First-principles data

Crystal & Theory & Result \\
\hline
Mo(NH$_2$)(HI) adsorbed on the Mo/N-terminated (001) surface of β-Mo$_2$N & rev-vdW-DF2 & shortest bond from adsorbate Mo to surface Mo 2.27 Å; shortest bond from adsorbate I to surface Mo 3.30 Å; shortest bond from adsorbate N to surface Mo 2.15 Å; Mo-I bond length within the adsorbate 2.76 Å; I-H bond length within the adsorbate 1.76 Å; Mo-N bond length within the adsorbate 2.09 Å \\
MoO$_2$(C$_2$H$_4$)I_ads on molybdenum (110) & rev-vdW-DF2 & shortest bond from adsorbate Mo to surface Mo 2.51 Å; shortest bond from adsorbate C to surface Mo 2.21 Å; shortest bond from adsorbate H to surface Mo 2.03 Å; shortest bond from adsorbate I to surface Mo 2.92 Å; shortest bond from adsorbate O to surface Mo 2.09 Å; Mo-C bond length within the adsorbate 2.38 Å \\